| Crystal | Space group | Method | Result |
|---|---|---|---|
| Cu4MnSe4 | I-42m | DFT-PBEsol | elastic tensor component C13 62.16 GPa; elastic tensor component C33 109.5 GPa; elastic tensor component C44 30.31 GPa; largest local spin magnetic moment μ_spin 3.221 μB; polycrystalline Poisson's ratio ν (Hill average) 0.339; polycrystalline P-wave velocity 4.237 km/s |
| SrAg2Al | R-3m | DFT-PBEsol | elastic tensor component C13 22.48 GPa; elastic tensor component C33 63.13 GPa; elastic tensor component C44 15.58 GPa; free-carrier plasma energy averaged over all directions 6.160 eV; ωp (basal plane) 7.094 eV; directionally averaged resistivity–mean free path product 11.31 10⁻¹⁶ Ω m² |